DFT results

Within r2SCAN, VCo₂Ga₃ (space group P4/mmm) is found to have an EFG Vzz (V) of -0.92 ×10²¹ V/m², a (Vxx − Vyy)/Vzz at the V site of 0.00, a modulus of the vanadium nuclear quadrupole coupling e²Qq/h of 1.16 MHz, a frequency of the uppermost V NQR line of 0.249 MHz, an EFG Vzz (Co) of 3.23 ×10²¹ V/m² and a (Vxx − Vyy)/Vzz at the Co site of 0.00.

Within r²SCAN+rVV10, Ag₃SbF₈ (space group C222) is found to have an EFG Vzz (Sb) of -4.61 ×10²¹ V/m², a (Vxx − Vyy)/Vzz at the Sb site of 0.87, a modulus of the antimony nuclear quadrupole coupling e²Qq/h of 60.5 MHz and a frequency of the uppermost Sb NQR line of 16.3 MHz.

Within r2SCAN, Hf₃GaCN (space group P3̄m1) is found to have an EFG Vzz (Ga) of -15.5 ×10²¹ V/m², a (Vxx − Vyy)/Vzz at the Ga site of 0.00, a modulus of the gallium nuclear quadrupole coupling e²Qq/h of 63.9 MHz, a frequency of the uppermost Ga NQR line of 32.0 MHz, an EFG Vzz (C) of 0.60 ×10²¹ V/m² and a (Vxx − Vyy)/Vzz at the C site of 0.00.

BiInO₃ (space group Pnma) was studied in r2SCAN, where its EFG Vzz (Bi) equals 15.5 ×10²¹ V/m², its (Vxx − Vyy)/Vzz at the Bi site equals 0.21, its modulus of the bismuth nuclear quadrupole coupling e²Qq/h equals 158 MHz, its frequency of the uppermost Bi NQR line equals 26.3 MHz, its EFG Vzz (In) equals 2.74 ×10²¹ V/m² and its (Vxx − Vyy)/Vzz at the In site equals 0.80.

Ti6MnTe2 (space group P-62m) was studied in r2SCAN, where its EFG Vzz (Mn) equals 1.97 ×10²¹ V/m², its (Vxx − Vyy)/Vzz at the Mn site equals 0.00, its modulus of the manganese nuclear quadrupole coupling e²Qq/h equals 15.7 MHz, its frequency of the uppermost Mn NQR line equals 4.72 MHz, its EFG Vzz (Te) equals -4.07 ×10²¹ V/m² and its (Vxx − Vyy)/Vzz at the Te site equals 0.00.

LiBiO₂ (space group Ibam) was studied in r²SCAN+rVV10, where its EFG Vzz (Li) equals -0.156 ×10²¹ V/m², its (Vxx − Vyy)/Vzz at the Li site equals 0.21, its modulus of the lithium nuclear quadrupole coupling e²Qq/h equals 0.151 MHz, its frequency of the uppermost Li NQR line equals 0.076 MHz, its EFG Vzz (Bi) equals -72.0 ×10²¹ V/m² and its (Vxx − Vyy)/Vzz at the Bi site equals 0.87.

Within r2SCAN, ScMg₂In (space group Cmcm) is found to have an EFG Vzz (Sc) of -1.05 ×10²¹ V/m², a (Vxx − Vyy)/Vzz at the Sc site of 0.60, a modulus of the scandium nuclear quadrupole coupling e²Qq/h of 5.59 MHz, a frequency of the uppermost Sc NQR line of 1.15 MHz, an EFG Vzz (Mg) of 0.81 ×10²¹ V/m² and a (Vxx − Vyy)/Vzz at the Mg site of 0.32.

C15 Laves phase BaRh₂ was studied in r2SCAN, where its EFG Vzz (Ba) equals 0.00 ×10²¹ V/m², its EFG Vzz (Rh) equals -4.50 ×10²¹ V/m² and its (Vxx − Vyy)/Vzz at the Rh site equals 0.00.

TaVCrRu (space group P4mm) was studied in r2SCAN, where its EFG Vzz (Ru) equals -1.59 ×10²¹ V/m², its (Vxx − Vyy)/Vzz at the Ru site equals 0.00, its modulus of the ruthenium nuclear quadrupole coupling e²Qq/h equals 17.7 MHz and its frequency of the uppermost Ru NQR line equals 5.31 MHz.

CaV2O4 (space group P21/c) was studied in r²SCAN+U, where its EFG Vzz (Ca) equals -1.30 ×10²¹ V/m², its (Vxx − Vyy)/Vzz at the Ca site equals 0.71, its modulus of the calcium nuclear quadrupole coupling e²Qq/h equals 1.28 MHz and its frequency of the uppermost Ca NQR line equals 0.260 MHz.

La₄Ni₂Au₅ (space group P2/m) was studied in r2SCAN, where its EFG Vzz (Ni) equals 6.20 ×10²¹ V/m², its (Vxx − Vyy)/Vzz at the Ni site equals 0.57, its modulus of the nickel nuclear quadrupole coupling e²Qq/h equals 24.3 MHz and its frequency of the uppermost Ni NQR line equals 12.8 MHz.

Ba₃InSb₂O₉ (space group P3̄m1) was studied in r2SCAN, where its EFG Vzz (In) equals -1.00 ×10²¹ V/m², its (Vxx − Vyy)/Vzz at the In site equals 0.00, its modulus of the indium nuclear quadrupole coupling e²Qq/h equals 18.7 MHz, its frequency of the uppermost In NQR line equals 3.11 MHz, its EFG Vzz (Sb) equals -1.06 ×10²¹ V/m² and its (Vxx − Vyy)/Vzz at the Sb site equals 0.00.

Within r2SCAN, CePd2Sn4 (space group Cmcm) is found to have an EFG Vzz (Pd) of -0.90 ×10²¹ V/m², a (Vxx − Vyy)/Vzz at the Pd site of 0.90, a modulus of the palladium nuclear quadrupole coupling e²Qq/h of 14.3 MHz and a frequency of the uppermost Pd NQR line of 3.84 MHz.

Lu2CrH6 (space group Fm-3m) was studied in r2SCAN, where its EFG Vzz (Lu) equals 0.00 ×10²¹ V/m², its EFG Vzz (Cr) equals 0.00 ×10²¹ V/m², its EFG Vzz (H) equals 0.64 ×10²¹ V/m², its (Vxx − Vyy)/Vzz at the H site equals 0.00, its modulus of the hydrogen nuclear quadrupole coupling e²Qq/h equals 0.044 MHz and its frequency of the uppermost H NQR line equals 0.033 MHz.

MoNiPd₄ (space group P2/m) was studied in r2SCAN, where its EFG Vzz (Mo) equals 3.99 ×10²¹ V/m², its (Vxx − Vyy)/Vzz at the Mo site equals 0.78, its modulus of the molybdenum nuclear quadrupole coupling e²Qq/h equals 2.12 MHz, its frequency of the uppermost Mo NQR line equals 0.582 MHz, its EFG Vzz (Ni) equals 4.13 ×10²¹ V/m² and its (Vxx − Vyy)/Vzz at the Ni site equals 0.17.

Within r²SCAN+rVV10, KLiSeCl6 (space group P312) is found to have an EFG Vzz (K) of -1.05 ×10²¹ V/m², a (Vxx − Vyy)/Vzz at the K site of 0.00, a modulus of the potassium nuclear quadrupole coupling e²Qq/h of 1.53 MHz, a frequency of the uppermost K NQR line of 0.765 MHz, an EFG Vzz (Li) of 0.013 ×10²¹ V/m² and a (Vxx − Vyy)/Vzz at the Li site of 0.00.

Within r2SCAN, BaCu₃Se₃ (space group Pm3̄n) is found to have an EFG Vzz (Ba) of 0.00 ×10²¹ V/m², an EFG Vzz (Cu) of -0.37 ×10²¹ V/m², a (Vxx − Vyy)/Vzz at the Cu site of 0.00, a modulus of the copper nuclear quadrupole coupling e²Qq/h of 1.95 MHz, a frequency of the uppermost Cu NQR line of 0.976 MHz and an EFG Vzz (Se) of 9.11 ×10²¹ V/m².

Within r²SCAN+rVV10, Sr₂YPd₃Sb₄ (space group P4̄m2) is found to have an EFG Vzz (Sr) of 2.42 ×10²¹ V/m², a (Vxx − Vyy)/Vzz at the Sr site of 0.36, a modulus of the strontium nuclear quadrupole coupling e²Qq/h of 17.9 MHz, a frequency of the uppermost Sr NQR line of 2.94 MHz, an EFG Vzz (Y) of 0.24 ×10²¹ V/m² and a (Vxx − Vyy)/Vzz at the Y site of 0.00.

Within r²SCAN+U, FeGaF₅ (space group Immm) is found to have an EFG Vzz (Fe) of 11.4 ×10²¹ V/m², a (Vxx − Vyy)/Vzz at the Fe site of 0.60, an EFG Vzz (Ga) of -1.02 ×10²¹ V/m², a (Vxx − Vyy)/Vzz at the Ga site of 0.85, a modulus of the gallium nuclear quadrupole coupling e²Qq/h of 4.21 MHz and a frequency of the uppermost Ga NQR line of 2.34 MHz.

BaLa₂CuO₅ (space group I4cm) was studied in r²SCAN+U, where its EFG Vzz (Ba) equals -5.90 ×10²¹ V/m², its (Vxx − Vyy)/Vzz at the Ba site equals 0.00, its modulus of the barium nuclear quadrupole coupling e²Qq/h equals 33.7 MHz, its frequency of the uppermost Ba NQR line equals 16.8 MHz, its EFG Vzz (La) equals 8.47 ×10²¹ V/m² and its (Vxx − Vyy)/Vzz at the La site equals 0.26.

Within r²SCAN+rVV10, Ba2AgGaN (space group P21/m) is found to have an EFG Vzz (Ag) of 13.1 ×10²¹ V/m², a (Vxx − Vyy)/Vzz at the Ag site of 0.22, an EFG Vzz (Ga) of -17.1 ×10²¹ V/m², a (Vxx − Vyy)/Vzz at the Ga site of 0.37, a modulus of the gallium nuclear quadrupole coupling e²Qq/h of 70.9 MHz and a frequency of the uppermost Ga NQR line of 36.3 MHz.

Within r2SCAN, YRh₂B (space group Cmcm) is found to have an EFG Vzz (Y) of -2.33 ×10²¹ V/m², a (Vxx − Vyy)/Vzz at the Y site of 0.23, an EFG Vzz (B) of -0.44 ×10²¹ V/m², a (Vxx − Vyy)/Vzz at the B site of 0.10, a modulus of the boron nuclear quadrupole coupling e²Qq/h of 0.427 MHz and a frequency of the uppermost B NQR line of 0.214 MHz.

Within r²SCAN+rVV10, ordered Rb₀.₄Li₀.₆I (space group C2/m) is found to have an EFG Vzz (Rb) of -1.04 ×10²¹ V/m², a (Vxx − Vyy)/Vzz at the Rb site of 0.13, a modulus of the rubidium nuclear quadrupole coupling e²Qq/h of 3.36 MHz and a frequency of the uppermost Rb NQR line of 1.68 MHz.

Bi₄SiSe₇ (space group P3̄m1) was studied in r²SCAN+rVV10, where its EFG Vzz (Si) equals 0.152 ×10²¹ V/m² and its (Vxx − Vyy)/Vzz at the Si site equals 0.00.

Within r2SCAN, Ba₂Cr₂OSe₂F₂ (space group I4/mmm) is found to have an EFG Vzz (Se) of -0.91 ×10²¹ V/m², a (Vxx − Vyy)/Vzz at the Se site of 0.00, an EFG Vzz (F) of 1.21 ×10²¹ V/m² and a (Vxx − Vyy)/Vzz at the F site of 0.00.

Cs₆I₃Cl₂F (space group C2/m) was studied in r²SCAN+rVV10, where its EFG Vzz (Cl) equals -0.87 ×10²¹ V/m², its (Vxx − Vyy)/Vzz at the Cl site equals 0.02, its modulus of the chlorine nuclear quadrupole coupling e²Qq/h equals 1.72 MHz, its frequency of the uppermost Cl NQR line equals 0.860 MHz, its EFG Vzz (F) equals 0.32 ×10²¹ V/m² and its (Vxx − Vyy)/Vzz at the F site equals 0.44.

Within r2SCAN, Pb₂FePaO₈ (space group Cmmm) is found to have an EFG Vzz (Pb) of -8.72 ×10²¹ V/m², a (Vxx − Vyy)/Vzz at the Pb site of 0.48, an EFG Vzz (Fe) of -1.28 ×10²¹ V/m² and a (Vxx − Vyy)/Vzz at the Fe site of 0.28.

CdB3O3(OH)5·H2O (space group P-1) was studied in r²SCAN+rVV10, where its EFG Vzz (Cd) equals 3.43 ×10²¹ V/m² and its (Vxx − Vyy)/Vzz at the Cd site equals 0.65.

Within r2SCAN, MgZr2 (space group Cmcm) is found to have an EFG Vzz (Mg) of 0.61 ×10²¹ V/m², a (Vxx − Vyy)/Vzz at the Mg site of 0.97, a modulus of the magnesium nuclear quadrupole coupling e²Qq/h of 2.94 MHz and a frequency of the uppermost Mg NQR line of 0.783 MHz.

Within r2SCAN, CaAlGeF (space group P4/nmm) is found to have an EFG Vzz (F) of -0.163 ×10²¹ V/m² and a (Vxx − Vyy)/Vzz at the F site of 0.00.

Within r2SCAN, Sc₃AgC (space group R3̄c) is found to have an EFG Vzz (C) of 0.01 ×10²¹ V/m².

CeRuAsO (space group P4/nmm) was studied in r2SCAN, where its EFG Vzz (Ru) equals 5.30 ×10²¹ V/m², its (Vxx − Vyy)/Vzz at the Ru site equals 0.00, its modulus of the ruthenium nuclear quadrupole coupling e²Qq/h equals 59.0 MHz, its frequency of the uppermost Ru NQR line equals 17.7 MHz, its EFG Vzz (As) equals -4.41 ×10²¹ V/m² and its (Vxx − Vyy)/Vzz at the As site equals 0.00.